r2SCAN meta-GGA predicts that Ir1 Pt4 U1 in F$\bar{4}$3m, No. 216 has a principal component of the electric field gradient at the iridium site of 0.00 ×10²¹ V/m², a principal component of the electric field gradient at the platinum site of -17.0 ×10²¹ V/m² and an EFG asymmetry (Pt) of 0.00.

r2SCAN meta-GGA gives Ti2IrZn in Cmcm a principal component of the electric field gradient at the iridium site of -6.74 ×10²¹ V/m² and an EFG asymmetry (Ir) of 0.33.

r²SCAN+rVV10 predicts that Ag2 Au1 Ge1 Se4 in I$\bar{4}$, No. 82 has a principal component of the electric field gradient at the gold site of -3.68 ×10²¹ V/m², an EFG asymmetry (Au) of 0.00, a size of the Au NMR quadrupolar coupling C$_{Q}$ of 48.7 MHz and a highest zero-field quadrupole resonance frequency of the Au nuclei of 24.4 MHz.

r2SCAN meta-GGA predicts that Ca1 Ga2 Ir3 in P6/mmm, No. 191 has a principal component of the electric field gradient at the iridium site of -16.3 ×10²¹ V/m² and an EFG asymmetry (Ir) of 0.33.

r2SCAN meta-GGA predicts that Ag1 F3 Hg1 in R3c, No. 161 has a principal component of the electric field gradient at the mercury site of 15.1 ×10²¹ V/m², an EFG asymmetry (Hg) of 0.00, a size of the Hg NMR quadrupolar coupling C$_{Q}$ of 142 MHz and a highest zero-field quadrupole resonance frequency of the Hg nuclei of 70.8 MHz.

r2SCAN meta-GGA gives Au1 Nb3 Ti3 in P$\bar{1}$, No. 2 a principal component of the electric field gradient at the gold site of 11.0 ×10²¹ V/m², an EFG asymmetry (Au) of 0.27, a size of the Au NMR quadrupolar coupling C$_{Q}$ of 145 MHz and a highest zero-field quadrupole resonance frequency of the Au nuclei of 73.5 MHz.

r2SCAN meta-GGA gives Au2 Nb4 Ta3 in C2/m, No. 12 a principal component of the electric field gradient at the gold site of 11.5 ×10²¹ V/m², an EFG asymmetry (Au) of 0.35, a size of the Au NMR quadrupolar coupling C$_{Q}$ of 152 MHz and a highest zero-field quadrupole resonance frequency of the Au nuclei of 77.3 MHz.

r2SCAN meta-GGA predicts that HfAgAu2 in Pmmn has a principal component of the electric field gradient at the gold site of 7.64 ×10²¹ V/m², an EFG asymmetry (Au) of 0.16, a size of the Au NMR quadrupolar coupling C$_{Q}$ of 101 MHz and a highest zero-field quadrupole resonance frequency of the Au nuclei of 50.7 MHz.

r2SCAN meta-GGA gives Al1 Ir3 Y2 in R$\bar{3}$m, No. 166 a principal component of the electric field gradient at the iridium site of -29.9 ×10²¹ V/m², an EFG asymmetry (Ir) of 0.98, a size of the Ir NMR quadrupolar coupling C$_{Q}$ of 589 MHz and a highest zero-field quadrupole resonance frequency of the Ir nuclei of 338 MHz.

r2SCAN meta-GGA gives SrAu6Si in R-3m a principal component of the electric field gradient at the gold site of -15.8 ×10²¹ V/m² and an EFG asymmetry (Au) of 0.23.

r2SCAN meta-GGA gives Rb2KIrF6 in C2/m a principal component of the electric field gradient at the iridium site of 0.64 ×10²¹ V/m², an EFG asymmetry (Ir) of 0.38, a size of the Ir NMR quadrupolar coupling C$_{Q}$ of 12.7 MHz and a highest zero-field quadrupole resonance frequency of the Ir nuclei of 6.48 MHz.

r2SCAN meta-GGA predicts that Hf1 Mg3 Pt12 in P4/mmm, No. 123 has a principal component of the electric field gradient at the hafnium site of -2.06 ×10²¹ V/m², a size of the Hf NMR quadrupolar coupling C$_{Q}$ of 168 MHz and a highest zero-field quadrupole resonance frequency of the Hf nuclei of 36.0 MHz.

r2SCAN meta-GGA gives Au1 Gd1 Pd1 Si2 in I$\bar{4}$m2, No. 119 a principal component of the electric field gradient at the silicon site of -0.68 ×10²¹ V/m² and an EFG asymmetry (Si) of 0.53.

r²SCAN+U gives Cs1 F6 Ni2 in Fd$\bar{3}$m, No. 227 a principal component of the electric field gradient at the cesium site of 0.00 ×10²¹ V/m², a principal component of the electric field gradient at the nickel site of -0.27 ×10²¹ V/m², an EFG asymmetry (Ni) of 0.00, a size of the Ni NMR quadrupolar coupling C$_{Q}$ of 1.05 MHz and a highest zero-field quadrupole resonance frequency of the Ni nuclei of 0.526 MHz.

r2SCAN meta-GGA gives Mo1 Pd3 Pt12 in P4/mmm, No. 123 a principal component of the electric field gradient at the molybdenum site of 0.41 ×10²¹ V/m², a size of the Mo NMR quadrupolar coupling C$_{Q}$ of 0.219 MHz and a highest zero-field quadrupole resonance frequency of the Mo nuclei of 0.066 MHz.

r2SCAN meta-GGA gives In5 Ir1 Zr1 in P4/mmm, No. 123 a principal component of the electric field gradient at the iridium site of 6.31 ×10²¹ V/m² and an EFG asymmetry (Ir) of 0.00.

r²SCAN+rVV10 predicts that Br9 Os2 Rb3 in P6$_{3}$/mmc, No. 194 has a principal component of the electric field gradient at the osmium site of 28.2 ×10²¹ V/m², an EFG asymmetry (Os) of 0.00, a size of the Os NMR quadrupolar coupling C$_{Q}$ of 586 MHz and a highest zero-field quadrupole resonance frequency of the Os nuclei of 293 MHz.

r2SCAN meta-GGA gives Hf2ZrIrN in Cmcm a principal component of the electric field gradient at the iridium site of 39.3 ×10²¹ V/m², an EFG asymmetry (Ir) of 0.50, a size of the Ir NMR quadrupolar coupling C$_{Q}$ of 776 MHz and a highest zero-field quadrupole resonance frequency of the Ir nuclei of 404 MHz.

r²SCAN+rVV10 gives Hg1 In4 Te3 in Pmn2$_{1}$, No. 31 a principal component of the electric field gradient at the mercury site of 5.67 ×10²¹ V/m², an EFG asymmetry (Hg) of 0.11, a size of the Hg NMR quadrupolar coupling C$_{Q}$ of 53.1 MHz and a highest zero-field quadrupole resonance frequency of the Hg nuclei of 26.6 MHz.

r2SCAN meta-GGA gives Au1 C1 Hf1 Zr1 in R3m, No. 160 a principal component of the electric field gradient at the carbon site of 0.20 ×10²¹ V/m².

r2SCAN meta-GGA predicts that Mg3PtAl3Si2 in P-62m has a principal component of the electric field gradient at the platinum site of 10.7 ×10²¹ V/m² and an EFG asymmetry (Pt) of 0.00.

r2SCAN meta-GGA predicts that Y12Co6Au in Im-3 has a principal component of the electric field gradient at the gold site of 0.00 ×10²¹ V/m².

r2SCAN meta-GGA predicts that Ba5 In1 in C2/m, No. 12 has a principal component of the electric field gradient at the indium site of 2.88 ×10²¹ V/m², an EFG asymmetry (In) of 0.89, a size of the In NMR quadrupolar coupling C$_{Q}$ of 53.8 MHz and a highest zero-field quadrupole resonance frequency of the In nuclei of 8.37 MHz.

r2SCAN meta-GGA gives Au2 Pd1 Pt1 Sn6 in P2$_{1}$/c, No. 14 a principal component of the electric field gradient at the platinum site of 11.5 ×10²¹ V/m² and an EFG asymmetry (Pt) of 0.18.